Computed values

| Crystal | Symmetry | Case | Method | Remark | Result |
|---|---|---|---|---|---|
| Co$_5$NiB$_2$ | Pmn2$_1$, orthorhombic | substitutional P impurity at the B site (site 2 of 2), sublattice concentration 1/8 | HSE06 | doubtful: the run may have ended in a false, metastable or unconverged electronic or spin state | density of states within about 0.4 eV of the Fermi level 0.241 states/eV per atom; spin polarisation near the Fermi level -15.07 %; net spin moment of the cell 32.02 μB; largest spin moment on one atom 1.830 μB |
| Au$_2$In$_2$SnBi(11$\bar{2}$0) slab | R3m, rhombohedral | thickness t = 9.3 Å | vdW-DF3-opt2 | doubtful: it includes the strain energy of another functional's geometry | surface energy 0.6 J/m2 |
| Ag2TeI6 | R-3 | - | DSH | - | calculated band gap 2.7 eV |
| Rb$_2$CaCl$_2$I$_2$(100) slab | I4/mmm, tetragonal | thickness t = 5.3 Å | HSEsol | - | electron affinity 1.5 eV |